Computed values

crystal, space group, case, theory, remark, density of states within about 0.4 eV of the Fermi energy [states/eV per atom]
Co6ZrSiGe5, P6mm, biaxially strained by -1.5% in the (0001) plane, DFT-LDA, "doubtful: the average over energy may be far from the value at the Fermi level itself, and can even change the other way", 0.703